Compound; Space group; Case; Method; Result
B2 MgTl; Pm-3m; +1.5% isotropic strain within the (001) plane; AM05; "near-Fermi-level density of states (DOS, window half-width ≈ 0.2 eV) 0.392 states/eV per atom; average electron speed at the Fermi level 12.52 10⁵ m/s; mean in-plane normal stress in the tension-positive convention 0.801 GPa"
Mo4SSe7; P3m1; -; GLLB-SC; average electron effective mass 0.61 m_e